Compound; Case; Method; Remark; Result
reaction Hf(CH3O)(MeCp)2(CH3)* → Hf(CH3O)(MeCp)(CH3)* + (MeCp)* on Hf/N-terminated HfN(100); -; RPBE//rev-vdW-DF2; this method puts whole depositions too far uphill; reaction energy with each species adsorbed separately -0.95 eV
hexagonal wurtzite AlN with 8.33% anion-site As doping; stress-free conditions, Al₄₈N₄₄As₄ computational cell, concerted polarization reversal of the whole cell via the layered hexagonal geometry; r²SCAN+rVV10; not checked against measurements; "ferroelectric switching energy barrier 363.4 meV per formula unit; relative energy of the reversed state (initial state = 0, dopants not redistributed) 0.0 meV per formula unit; ferroelectric polarization P_s along c, half of the total reversal 2P_s 125.5 μC/cm²"
gas-phase reaction Mo(cyclo[CH2CHCHCHCHCHCH])(CO)2 + Si(OH)(OSiH3)3 → MoH(OSi(OSiH3)3)(cyclo[CH2CHCHCHCHCHCH])(CO)2; "second reactant: a molecular model of a lone silanol; surface modeled: silica"; ωB97M-V//ωB97X-D3(BJ); "not checked against measurements; the path may end in a higher isomer of the product"; "H(products) − H(reactants) at 298 K -97.2 kJ mol⁻¹; reaction free energy ΔG at 100 °C and 1 bar -12.9 kJ mol⁻¹; reaction free energy ΔG at 200 °C and 1 bar 10.5 kJ mol⁻¹; reaction free energy ΔG at 300 °C and 1 bar 33.8 kJ mol⁻¹; reaction free energy ΔG at 400 °C and 1 bar 57.0 kJ mol⁻¹"
an O vacancy with 2 N in place of 2 O beside it near the interface of amorphous SiO2 on amorphous InGaZnO4; 1.6 Å into the amorphous SiO2 from interface 1; HSE; "one site in one model; a metastable level; includes a wider rearrangement of the stack; this method missed its lab check"; "Fermi level above the amorphous InGaZnO₄ VBM at which charge states +3 and +2 have equal formation energy 2.21 eV; Fermi level above the amorphous InGaZnO₄ VBM at which charge states +2 and +1 have equal formation energy 1.68 eV"